Computed values

Interstitial C in Co7NiSi16 in Fm-3m was studied in r2SCAN meta-GGA, where its M_tot(host cell + one C atom) − M_tot(host cell) equals 0.00 μ_B.